Formula  Symmetry  Case  Method  Remark  Formation energy [eV]
trigonal niobium cobalt telluride (NbCoTe₂)  P3m1, No. 156  Co_Nb⁰, 36-atom cell, from the pure elements  MACE-MPA-0 (machine-learned potential)  doubtful: it includes the strain energy of another functional's geometry  1.1
monoclinic Cs₂TeO₂F₄  C2/m, No. 12  V_F⁰, 36-atom cell, from the pure elements  r2SCAN+rVV10  doubtful: it includes the strain energy of another functional's geometry  4.1
Sr2Au3Sn4Ge  P-4m2  neutral Sn interstitial, 30-atom cell, from the pure elements  HSE06  doubtful: it includes the strain energy of another functional's geometry  3.0
tetragonal palladium selenide (Pd₅Se₈)  I4̄m2, No. 119  V_Pd⁰ (6-fold site), 26-atom cell, Pd-rich  rev-vdW-DF2  doubtful: it includes the strain energy of another functional's geometry  1.9
BaCoGa4  Pmma  neutral Ga-on-Co antisite, 24-atom cell, from the pure elements  optPBE-vdW  doubtful: it includes the strain energy of another functional's geometry  0.8
platinum vanadium telluride (PtV₂Te₆)  -  v_Te⁰ (next to 1 Pt and 2 V) in a sheet, 27-atom cell, from the pure elements  MS-B86bl  doubtful: it includes the strain energy of another functional's geometry  1.3
tetragonal intermetallic Ti₂ZnAl  P4/mmm, No. 123  Cᵢ⁰, 32-atom cell, from the pure elements  r2SCAN+D3(BJ)  -  -0.8
Cd4SSeTe2  P-4m2  neutral Te-on-Se antisite, 32-atom cell, from the pure elements  HSE06  doubtful: it includes the strain energy of another functional's geometry  0.4
In4Al4As3Sb5  Fmm2  neutral As-on-Al antisite (next to 2 As and 2 Sb), 32-atom cell, from the pure elements  PBEsol  -  1.6
hexagonal intermetallic ScPt₃Al₂  P6₃/mmc, No. 194  Pt_Sc⁰, 48-atom cell, from the pure elements  AM05  doubtful: it includes the strain energy of another functional's geometry  3.1
monoclinic scandium bismuth sulfide (Sc₄BiS₂)  P2₁/m, No. 11  Bi_Sc⁰ (4-fold site), 28-atom cell, from the pure elements  r²SCAN  -  3.5
trigonal ordered In₀.₂₅Al₀.₇₅P₀.₅Sb₀.₅  P3m1, No. 156  V_Al⁰ (next to 4 Sb), 32-atom cell, from the pure elements  PET-OMat-S (machine-learned potential)  -  2.1
FeAl3Si2  I4cm  neutral Fe vacancy, 24-atom cell, from the pure elements  mBEEF  -  2.8
rhombohedral silver gallium bismuth sulfide (Ag₃GaBi₃S₈)  R3̄m, No. 166  Gaᵢ⁰, 30-atom cell, from the pure elements  PBEsol  -  -0.8
trigonal Cd₂ZnSSe₂  P3m1, No. 156  Hᵢ⁰, 36-atom cell, from the pure elements  BEEF-vdW  doubtful: it includes the strain energy of another functional's geometry  2.2
monoclinic InGa₅AsSb₅  P2, No. 3  V_Ga⁰ (site 2 of 3), 24-atom cell, from the pure elements  r²SCAN  doubtful: the k-mesh, or the interpolation on it, may be too coarse  2.2